First-principles data

When the reaction C2H5* → H* + C2H4(g) (β-hydride elimination; the group's β H atom goes to a surface P atom that is bonded to its site) at the two atoms of one dimer (In-C2H5 and bare P) on otherwise pristine InP(001)-2×4 in the mixed-dimer model (2.77 nm² cell) is calculated with HSE06-D3(BJ)//r2SCAN+rVV10 (remark: not checked against measurements), the reaction energy (to the separated products) is 0.69 eV, the reaction energy (to the adsorbed products, before desorption) is 0.63 eV and the desorption energy of the gaseous product is 0.06 eV.

When the reaction Si-H + HBr → Si-Br + H2 of one molecule with one Si-H bond in amorphous SiN:H network in which H makes up 20% of the atoms (Si44N62H26 cell) (at one 1.48 Å bond picked for a low product, with the attacked Si bonded to 1 H and 3 N, and the leaving H to 1 Si, at the transition state) is calculated with r2SCAN+rVV10 (remark: the glass is a bond-switching model), the Bader charge of the attacked Si is 2.96 e, the Bader charge of the leaving H is -0.34 e, the Bader charge of the molecule's Br is -0.60 e and the Bader charge of the transferred H is 0.18 e.

We ran r2SCAN ΔSCF on the nearest metal to an H on metal at an O vacancy holding one H (charge +1) in a-InGaZnO4 (cooling rate 3 K/ps) (remark: not checked against measurements; a learned potential made the glass; without the cell's charged background, about 0.2 eV higher per unit of positive charge; some sites include a lasting rearrangement of the glass) and found that its core-level In 3d binding-energy shift (relative to its element's mean in the defect-free film, mean over 5 sites where that is In) is 0.19 eV, its core-level In 3d binding-energy shift (relative to its element's mean in the defect-free film, lowest of 5 sites where that is In) is -0.31 eV, its core-level In 3d binding-energy shift (relative to its element's mean in the defect-free film, highest of 5 sites where that is In) is 0.67 eV, its core-level Zn 2p binding-energy shift (relative to its element's mean in the defect-free film, mean over 7 sites where that is Zn) is 0.25 eV, its core-level Zn 2p binding-energy shift (relative to its element's mean in the defect-free film, lowest of 7 sites where that is Zn) is -0.08 eV and its core-level Zn 2p binding-energy shift (relative to its element's mean in the defect-free film, highest of 7 sites where that is Zn) is 0.70 eV.

We ran GGA-PBEsol on Be-doped rock-salt MgO (1 Be replacing Mg in 16 formula units) ((001) film clamped to the lattice of NbN, space group Cm) (remark: not checked against measurements) and found that its strain energy relative to the stress-free cell is 54.6 meV per formula unit, its mean in-plane stress (positive if tensile) is 9.6 GPa and its imposed biaxial strain (positive if tensile) is 4.40 %.

We ran r²SCAN on an O atom (bonded to 1 In, 1 Ga and 1 Zn at 1.88 to 2.06 Å) in amorphous In-Ga-Zn-O (In:Ga:Zn = 3:1:1) (defect-free, quenched sample 1) (remark: such values missed their lab check; a learned potential made the glass) and found that its quadrupole coupling C_Q of ¹⁷O is 3.02 MHz and its field-gradient asymmetry η is 0.86.

We ran DD-r2SCAN on Te on Si's site next to interstitial F in diamond cubic Si in Fd-3m (in its lowest form at each charge) and found that its lowest principal value of the elastic dipole (positive if it expands the crystal) (charge +1, Fermi level at the valence band top) is 13.2 eV, its middle principal value of the elastic dipole (positive if it expands the crystal) (charge +1, Fermi level at the valence band top) is 13.2 eV and its highest principal value of the elastic dipole (positive if it expands the crystal) (charge +1, Fermi level at the valence band top) is 14.1 eV.

When Ca/Ta co-substituted AlN in the layered hexagonal phase, kept flat, with cation-site fractions of 16.7% and 8.33%, respectively (stress-free, one quasi-random Al36Ca8Ta4N48 cell) is calculated with r²SCAN (remark: not checked against measurements), the energy relative to the wurtzite phase is 215.0 meV per formula unit.

When an O atom (neighbours Zn at 1.89 Å (which has 4 O), Zn at 1.96 Å (4 O), In at 2.05 Å (4 O), In at 2.62 Å (6 O); 1.84 Å from the defect) at an O vacancy (charge +2; the missing O was bonded to 2 In, 1 Ga and 1 Zn; nearest metals Zn at 2.0 Å, In at 2.2 Å, Ga at 2.3 Å, In at 2.6 Å and Zn at 3.1 Å) in amorphous In-Ga-Zn-O (In:Ga:Zn = 4:2:3) (1 eV broadening, energy scale calibrated to ZnO's measured peak) is calculated with LAK with a full core hole on r2SCAN geometries (remark: such values missed their lab check; a learned potential made the glass), the onset of the O K-edge absorption (where the cross-section reaches 0.25 Mb) is 531.41 eV, the centroid of the O K-edge absorption (over 528 to 548 eV) is 538.17 eV, the peak energy of the O K-edge absorption (1st of 3 peaks) is 534.2 eV, the peak energy of the O K-edge absorption (2nd of 3 peaks) is 536.1 eV and the peak energy of the O K-edge absorption (3rd of 3 peaks) is 539.7 eV.

When a surface Si atom (bonded to Si and Ti, and to 2 O of the adsorbate; 0.4 Å above the adsorbate-free surface's top heavy atom) beside reacted O2 (split into 2 × O (on Si and Ti)) on pristine C54 TiSi2(001) (coverage 0.64 per nm²) is calculated with RPBE ΔSCF on r2SCAN+rVV10 geometries (remark: its lab check passed, but had no case like this; the thin slab distorts; the surface is metastable, as it has a lower form; other products may be lower), the core-level Si 2p3/2 binding energy (from the Fermi level, calibrated to one measured line) is 100.43 eV and the core-level Si 2p3/2 binding-energy shift (relative to the substrate's own line) is 1.35 eV.

When wurtzite AlN doped with 8.33% La on the cation sites ((0001) film at +2% biaxial strain, one quasi-random Al44La4N48 cell, single domain) is calculated with r2SCAN+rVV10, the clamped-ion piezoelectric constant e33 is -0.43 C/m², the internal-strain part of the piezoelectric constant e33 is 2.35 C/m² and the clamped-ion elastic constant C33 is 400 GPa.

When Ga on the N site in wurtzite GaN (net spin 2 μB at charge +2 and 3 μB at charge +1) is calculated with HSE (remark: the carrier changes its orbital on the way; from an extrapolated curve; such barriers missed their lab check, and real ones can be far lower), the classical capture barrier from the configuration-coordinate curves (hole capture at charge +1) is 0.14 eV.

When the reaction O-H* + HfCp(NMe2)3 → O-Hf(C5H5)(NMe2)2* + HNMe2 (HfCp(NMe2)3 = (cyclopentadienyl)tris(dimethylamido)hafnium) at a full inhibitor layer of pivalic acid (bound by tBuCOOH + OH* → C5H9O2* + H2O; 3.3 per nm²) on amorphous HfO2 with 6.7 OH per 100 Å² of surface (1.19 nm² cell) is calculated with ωB97M-V//r2SCAN+rVV10 (remark: not checked against measurements; a surface atom is drawn up, over an unknown barrier; one patch of a glass that a learned potential made), the reaction energy (from the separated reactants to the adsorbed products) is 1.11 eV and the reaction energy (from the separated reactants to the separated products) is 1.06 eV.

We ran r2SCAN+rVV10 on an MFM capacitor of tetragonal (P4mm) KNbO3 (001) with its Co-terminated CoAl(001) top and bottom electrodes shorted (17 cation planes thick, ending in NbO2, CsCl-type CoAl strained to fit the film, abrupt single-domain model) (remark: not checked against measurements; carriers spilled into the film in r2SCAN+rVV10, so barriers and fields reflect a pinned band edge, not the interface) and found that its out-of-plane zero-field polarization of the structure in the film's middle is 24.1 μC/cm².

We ran scalar-relativistic r2SCAN on a neutral Ti atom interacting with a neutral Cd atom in vacuum (lowest electronic state found, positive if the Cd end is positive) (remark: the basis may hold a barely bound electron too tightly) and found that its dipole moment (0.25 Å apart) is 0.84 D.

We ran TASK on r2SCAN geometries on P-4m2 Si3Ge with 2.08% of the Ge atoms replaced by P (2.5×10²⁰ cm⁻³) (ordered alloy, periodic array of neutral dopants, at the undoped r2SCAN lattice, no spin-orbit coupling) (remark: not checked against measurements) and found that its number of free electrons per dopant is 1.

When a Si dangling bond (backed by two O and one Si) with P in place of the Si near the interface of SiO2 on Si0.75Ge0.25(110) strained to Si (1.4 Å into the amorphous SiO2 from interface 1) is calculated with r²SCAN (remark: one site in one model; not checked against measurements), the passivation reaction energy (negative if exothermic) exchanging atoms with black P and Si (Fermi level at mid-gap of Si0.75Ge0.25) is 0.64 eV.